Simulation summary

At the PBEsol ΔSCF on r2SCAN+rVV10 geometries level, an O atom (in HO2; bonded to O, and to Hf of the surface) of reacted O3 (split into HO2 (with H from the slab, on Hf) and H2NO (with NH2 from the slab, with no bond to the surface)) on aminated monoclinic HfO2(001) (bridging NH2: 3.8 nm⁻², bridging OH: 3.8 nm⁻²) (coverage 0.95 per nm²) (remark: its lab check passed, but had no case like this; the surface is metastable, as it has a lower form; other products may be lower) shows an O 1s core ionization energy (relative to the vacuum level of the surface with no adsorbate, calibrated using one experimental peak) of 537.18 eV and a binding energy offset of the oxygen 1s photoemission peak from the substrate's own peak of 2.37 eV.
At the HSE06 ΔSCF on r2SCAN+rVV10 geometries level, an O atom (in C3H9O4Si; bonded to 2 O) of the adsorbed product of the step O-SiMe2(OMe)* + O3 → O-SiMe(OMe)(OOOMe)* (earlier: SiMe2(OMe)2 binds at O-H and loses OMe as MeOH) on α-cristobalite SiO2(101) slab with single (Q3) silanols at a coverage of 4.9 nm⁻² (coverage 0.61 per nm²) (remark: its lab check passed, but had no case like this; the product may have lower forms; less sure, as electrons probably drifted into a level that the hole pulls down) shows an O 1s core ionization energy (relative to the vacuum level of the surface with no adsorbate, calibrated using one experimental peak) of 541.06 eV and a binding energy offset of the oxygen 1s photoemission peak from the substrate's own peak of 3.11 eV.
According to HSE06 ΔSCF on r2SCAN+rVV10 geometries, an O atom (in a molecule with no bond to the surface; bonded to C and Si; accepting 2 H bonds from O) of intact adsorbed SiMe3(OMe) on Si(100)-(2×1), with one OH and one H on each dimer, and every OH on the same side of the row (coverage 0.85 per nm²) (remark: its lab check passed, but had no case like this; the surface is metastable, as it has a lower form) has an O 1s core ionization energy (relative to the vacuum level of the surface with no adsorbate, calibrated using one experimental peak) of 537.67 eV.
According to PBEsol ΔSCF on r2SCAN+rVV10 geometries, an O atom (bonded to C and Hf, and to Al of the surface) of intact adsorbed Hf(OEt)4 on a-Al2O3 functionalized with OH at 7.2 groups/nm² (coverage 0.45 per nm²) (remark: its lab check passed, but had no case like this; one small patch, and a learned potential made the glass; the surface is metastable, as it has a lower form; a bond of the surface opens) has an O 1s core ionization energy (relative to the vacuum level of the surface with no adsorbate, calibrated using one experimental peak) of 536.27 eV and a binding energy offset of the oxygen 1s photoemission peak from the substrate's own peak of 0.23 eV.
According to HSE06 ΔSCF on r2SCAN+rVV10 geometries, a surface O atom (bonded to 3 Zr, and to Si of the adsorbate; 0.8 Å below the adsorbate-free surface's top heavy atom) beside intact adsorbed Si(OEt)4 on surface-hydroxylated m-ZrO2(-111) (4.5 OH_br/nm²) (coverage 0.75 per nm²) (remark: its lab check passed, but had no case like this; a bond of the surface opens) has an O 1s core ionization energy (relative to the vacuum level of the surface with no adsorbate, calibrated using one experimental peak) of 535.59 eV and a binding energy offset of the oxygen 1s photoemission peak from the substrate's own peak of 0.95 eV.